* gaseous SiBr(NMe2)2, name: bromobis(dimethylamido)silicon: binary-encounter-Bethe (BEB) theory on G0W0 levels//ωB97X-D3(BJ) (remark: this method missed its lab check) maximum total electron ionization cross section σ<sub>max</sub> 24.9 Å²
* reaction Ru(Me-amd)2(CO)2* → Ru(Me-amd)2(CO)* + CO* on Ru(0001) precovered with 4.4 C2H5 per nm², 1.59 nm² cell, Me-amd: N,N'-dimethylacetamidinate: RPBE//rev-vdW-DF2 (remark: the barrier may be too high, as the path starts above the reactants' lowest state; the layer rearranges into a higher form than its reference, and a lower one may exist; the search may have missed a lower arrangement of the layer; the clean surface was searched harder than the layer; it binds differently on the clean surface) difference in gas-referenced transition-state energy between the covered and clean surfaces (covered − clean) 3.59 eV
* β-Si<sub>3</sub>N<sub>4</sub>(0001) surface with 6.0 NH<sub>2</sub> groups and 6.0 NH groups per nm², etch step (*N)2(*NH)Hf(NH2) + HF(g) → (*N)2(*NH)HfF + NH3(g) (HF replacing NH2; Hf in place of the reacting Si atom; the site also has a dative bond to *NH), cell area 1.50 nm²: HSE06-D3(BJ)//r2SCAN+rVV10 calculated band gap of the thin slab before the reaction step, including surface states 4.13 eV, highest occupied orbital energy of the initial slab on the absolute vacuum scale -4.86 eV, E<sub>LUMO</sub> − E<sub>vac</sub> of the slab before reaction -0.73 eV, calculated electronic gap of the thin product slab (surface states included, no gas-phase products present) 4.34 eV, E<sub>HOMO</sub> of the reacted slab (E<sub>vac</sub> = 0, any gas product removed) -5.14 eV, vacuum-aligned lowest unoccupied level of the product slab, free of gaseous products -0.80 eV
* Ir (Fm-3m), Ru-O pair (Ru on Ir's site and O off-centre on a vacant Ir site), 108-site supercell, 2.96 Å apart, on lattice sites 2.72 Å apart, sharing 1 host neighbour, O beside 3 Ir: r²SCAN closest O-Ir contact 2.00 angstrom, distance of the oxygen atom from its nominal lattice position 1.10 angstrom